DFT results

Compound & Space group & Case & Method & Remark & Result \\
\hline
HfTiO4 & P21/m & - & PET-MAD-S 1.6 (machine-learned potential) & - & volume 18.0 Å³/atom \\
Fe$_2$Pt$_3$PdNi$_2$ & Cmmm, No. 65 & Co on the Fe site, 25% Co & PBE & - & lattice constant a 7.319 Å; lattice constant b 7.709 Å; lattice constant c 3.870 Å; mean distance from the doped site to its 12 nearest neighbours 2.680 Å; change in volume per atom -0.545 % \\
Al$_2$NP(11-20) & R-3m, No. 166 & 9.4 Å film & PBEsol & - & work function 4.65 eV \\
monoclinic Ga2S3 & Cc & (010) surface, 9.8 Å film & PBEsol & doubtful: it includes the strain energy of another functional's geometry & surface energy 0.50 J/m2 \\